First-principles data

crystal & theory & remark & activation barrier from the separately adsorbed reactants [eV] \\
\hline
surface reaction H$_{2}$O(ads) + O(ads) → 2 OH(ads) on Ir(100) & r²SCAN+rVV10//rev-vdW-DF2 & the same calculation in rev-vdW-DF2 missed its lab check; a lower minimum lies just before the saddle; the top lies below the separated reactants or products & -0.18 \\